{"compound": "clean W(110)", "system": "reaction [C2H3O2]* + Hf(MeCp)2Me2 → Me* + [C2H3O2]Hf(MeCp)2Me* (Hf(MeCp)2Me2 = dimethylbis(methylcyclopentadienyl)hafnium) at a full inhibitor layer of acetic acid (bound by AcOH → C2H3O2* + ½ H2; 7.4 per nm²), 1.48 nm² supercell", "method": "optB88-vdW//r2SCAN+rVV10", "remark": "not checked against measurements; from a constrained structure, not a true saddle; its electronic state is in doubt", "activation barrier (from the adsorbed state) [eV]": 7.16}
{"compound": "clean Ru(0001)", "system": "reaction [C6H6N]* + Si(OH)(OtBu)3 → OH* + [C6H6N]Si(OtBu)3* (Si(OH)(OtBu)3 = tris(tert-butoxy)(hydroxy)silane) at a full inhibitor layer of aniline (bound by aniline → C6H6N* + ½ H2; 1.9 per nm²), 1.57 nm² supercell", "method": "r2SCAN+rVV10", "remark": "not checked against measurements; an unconfirmed saddle", "transition-state energy (relative to the separated reactants) [eV]": -0.16, "activation barrier (from the adsorbed state) [eV]": 1.42}
{"compound": "TiN (100), bare", "system": "MoO2Cl2 adsorbed on a full inhibitor layer of octylphosphonic acid (bound by OctPO3H2 → PC8H18O3* + ½ H2; 5.0 per nm²), less one molecule per cell,, surface cell area 1.78 nm², p = 10 Pa", "method": "transition-state theory on r2SCAN+rVV10", "remark": "not checked against measurements; its electronic state is in doubt; with estimated vibrations", "log10 of the equilibrium fractional coverage by the intact molecule, ignoring reactions (400 °C)": -7.1}
{"compound": "amorphous HfO2 surface with an OH density of 6.7 nm⁻²", "system": "reaction HfCl4 → HfCl3* + Cl* at a full inhibitor layer of benzoic acid (bound by PhCOOH + OH* → C7H5O2* + H2O; 5.0 per nm²), 1.19 nm² supercell", "method": "ωB97M-V//r2SCAN+rVV10", "remark": "not checked against measurements; one patch of a glass that a learned potential made", "reaction energy (from the separated reactants to the adsorbed products) [eV]": 1.42}